DFT results

[PBEsol] Ni (nickel) (Fm-3m, No. 225), isolated 3 nm thick (111) slab, number of atomic layers: 15, T: 300 K, transport axis: [1-21] (remark: not checked against measurements): ballistic conductance per width = 59.8 G₀/nm, ballistic conductance per cross-sectional area = 1.54 ×10¹⁵ S/m², ratio to the bulk's ballistic conductance per area = 0.815, ratio to the bulk's conductivity (at the same constant relaxation time) = 0.811, share of the ballistic conductance in the majority spin channel = 31 %
[r2SCAN] Ni2Si (dinickel silicide) (Pnma, No. 62), isolated 0.37 nm thick (010) slab, number of atomic layers: 2, T: 300 K, transport axis: [100] (remark: not checked against measurements): ballistic conductance per width = 7.14 G₀/nm, ballistic conductance per cross-sectional area = 1.50 ×10¹⁵ S/m², ratio to the bulk's ballistic conductance per area = 2.20, ratio to the bulk's conductivity (at the same constant relaxation time) = 1.81